Simulation summary

* MgO, nearest-neighbor $\mathrm{F_{O}}$–$\mathrm{v_{O}}$ pair, in the lowest form on its migration path: HSE06 (remark: a rival form or path lies close; not checked against measurements) lowest principal value of the elastic dipole (positive if it expands the crystal) (charge +1, Fermi level at the valence band top) 4.2 eV, middle principal value of the elastic dipole (positive if it expands the crystal) (charge +1, Fermi level at the valence band top) 4.5 eV, highest principal value of the elastic dipole (positive if it expands the crystal) (charge +1, Fermi level at the valence band top) 4.9 eV
* Mg and Ti co-doped wurtzite AlN (16.7% and 16.7% of cation sites, respectively), stress-free, one quasi-random Al32Mg8Ti8N48 cell: PBEsol (remark: the same calculation in r2SCAN+rVV10 missed its lab check) electromechanical coupling kt² 13.0 %
* H$_{2}$* dissociation to 2 H* on Mo(110) pre-covered with 10.7 H atoms/nm², 1.12 nm² cell: harmonic transition-state theory on r2SCAN+rVV10//rev-vdW-DF2 (remark: the same calculation in rev-vdW-DF2 missed its lab check on clean surfaces' barriers) log10 of the backward rate constant in s⁻¹ (300 °C, per site at unit coverages) 3.3, log10 of the reaction probability per collision from the gas (300 °C, if the layer doesn't block it) -0.1
* amorphous SiO2 with 4.1 OH per nm², reaction O-H* + Si2Cl6 → O-SiCl3* + SiHCl3, 1.45 nm² cell: r2SCAN+rVV10 (remark: this method missed its lab check on barriers; a lower path may exist; one patch of a glass that a learned potential made; the slab has a lower form) activation barrier (from the adsorbed state) 1.71 eV, transition-state energy (relative to the separated reactants) 0.93 eV
* 3C-SiC [#216], $\mathrm{Se_{C}}$ center, charge +1, 1 unpaired electron: r2SCAN distance from Se to Si (the 4 nearest Si) 2.26 Å
* amorphous TiO$_{2}$ film surface with an areal OH density of 4.1/nm², reaction O-H* + HfCp(OMe)3 → O-Hf(C5H5)(OMe)2* + MeOH (HfCp(OMe)3 = (cyclopentadienyl)trimethoxohafnium), 1.46 nm² cell, gas at 10 Pa: transition-state theory on r2SCAN+rVV10 (remark: this method missed its lab check on sticking probabilities; one patch of a glass that a learned potential made; with estimated vibrations) Arrhenius activation energy of the reaction from the adsorbed state (250 °C) 0.29 eV, log10 of the prefactor of the reaction from the adsorbed state in s⁻¹ (250 °C) 12.7, log10 of the rate constant of the reaction from the adsorbed state in s⁻¹ (250 °C) 9.9, log10 of the reverse rate constant in s⁻¹ (250 °C) 8.1, log10 of the reaction probability per collision (250 °C) 0.0
* P21/c Hf$_{0.5}$Zr$_{0.5}$O$_{2}$ with 6.25% of the cations replaced by Ce, clamped to the polar phase's (111) plane at 0% biaxial strain, in its own lowest orientation, one quasi-random Hf15Zr15Ce2O64 cell: r2SCAN+rVV10 (remark: the monoclinic phase is strongly distorted) mean Bader charge of Ce 2.42 e, mean Bader charge of Hf 2.73 e, mean Bader charge of Zr 2.69 e, mean Bader charge of O -1.35 e
* gas-phase dissociation ZrCpCl3 → ZrCl3 + Cp: B2GP-PLYP-D3(BJ)//ωB97X-D3(BJ) (remark: not checked against measurements) bond dissociation energy at 0 K 4.44 eV